cubic Co4MnV3(100) (Im-3m) / r2SCAN+rVV10 / specific surface energy: 3.09 J m-2
hexagonal B4C3Ti3W2(20-21) (P-6m2) / r2SCAN meta-GGA / specific surface energy: 3.52 J m-2
rhombohedral FeNi2O6Sb(0001) (R3) / r2SCAN meta-GGA (remark: may be polar) / specific surface energy: 1.12 J m-2
tetragonal Hf2Si(103) (I4/mcm) / r2SCAN meta-GGA / specific surface energy: 2.50 J m-2
cubic Be2Mn(211) (Fd-3m) / r2SCAN meta-GGA / specific surface energy: 2.73 J m-2
L21 Co2FeGe(110) / r2SCAN meta-GGA / specific surface energy: 1.99 J m-2
LiSr4CuNi2N4 (Fmmm), (102) surface, no spin / r2SCAN meta-GGA / specific surface energy: 1.02 J m-2
rhombohedral Ba4Ir2LiO12Y(0001) (R-3m) / r2SCAN meta-GGA (remark: may be polar) / specific surface energy: 0.79 J m-2
cubic SnV3(310) (Pm-3n) / r2SCAN meta-GGA / specific surface energy: 2.01 J m-2
Rb3UTe4 (P2/c), (100) surface / r2SCAN+rVV10 / specific surface energy: 0.34 J m-2
tetragonal Fe3Ni(112) (P4/mmm) / r2SCAN meta-GGA / specific surface energy: 2.56 J m-2
tetragonal ReSiTa2(110) (P42/nbc) / r2SCAN meta-GGA / specific surface energy: 2.42 J m-2
monoclinic H6Na3V(011) (P21/c) / r2SCAN+rVV10 (remark: perhaps lowered by a distortion) / specific surface energy: 0.45 J m-2
luzonite-type As4Ga3In(331) / r2SCAN+rVV10 (remark: may be polar) / specific surface energy: 0.95 J m-2
tetragonal BeCu3Te4(213) (I-42m) / r2SCAN+rVV10 / specific surface energy: 0.58 J m-2
hexagonal FN4SiY3(11-20) (P63mc) / r2SCAN meta-GGA / specific surface energy: 1.49 J m-2
monoclinic B2Ni2Tc(111) (C2/m), no spin / r2SCAN meta-GGA / specific surface energy: 2.56 J m-2
cubic Co6TaTi(111) (Fm-3m), no spin / DFT (PBEsol) / specific surface energy: 3.00 J m-2
triclinic Hf2K3MgTe10Ti2(010) (P-1) / r2SCAN meta-GGA / specific surface energy: 0.25 J m-2
monoclinic Bi3CuO6(10-1) (P2/m) / r2SCAN+U+rVV10 (remark: may be polar) / specific surface energy: 0.90 J m-2
ScCoPdSn (P4/nmm), (001) surface / DFT (PBEsol) / specific surface energy: 1.56 J m-2
Li2Tc4O9 (C2/c), (10-1) surface / r2SCAN meta-GGA / specific surface energy: 1.54 J m-2
tetragonal Bi9Co2La9(110) (I4/mmm) / r2SCAN meta-GGA / specific surface energy: 0.49 J m-2
Fe7Ta3O18 (P312), (10-13) surface / r2SCAN meta-GGA (remark: may be polar) / specific surface energy: 1.04 J m-2
rhombohedral AlCFe3(10-11) (R-3m) / r2SCAN meta-GGA / specific surface energy: 1.98 J m-2
TaMoO4 (I41md), (110) surface / r2SCAN+U / specific surface energy: 1.38 J m-2
cubic As8Ga7In(110) (F-43m) / r2SCAN meta-GGA / specific surface energy: 0.68 J m-2
rhombohedral Ba3O8Sb2(01-15) (R-3m) / r2SCAN meta-GGA / specific surface energy: 0.61 J m-2
Hf2Mn3Si (P63/mmc), (11-23) surface / r2SCAN meta-GGA / specific surface energy: 2.28 J m-2
cubic Co2Fe11Rh3(111) (Pm-3m) / r2SCAN meta-GGA / specific surface energy: 2.67 J m-2
Al2GeO5 (C2/c), (31-4) surface / r2SCAN meta-GGA / specific surface energy: 1.55 J m-2
trigonal Ge3SeTe2(10-12) (P-3m1) / r2SCAN+rVV10 / specific surface energy: 0.33 J m-2